{"formula": "NbW3Se7Te", "sg": "P3m1", "case": "+1.5% strain applied along the [1-100] axis", "xc": "HSE06+D3(BJ)", "density of states within about 0.4 eV of the Fermi level [states/eV per atom]": 0.211, "energy relative to the unstrained cell [meV/atom]": 1.291, "uniaxial stress, positive in tension [GPa]": 2.058}